Task: estimate the PBEsol result for Ba3MgCd3Au4 in Cm.
Answer: V/N 26.2 Å³ per atom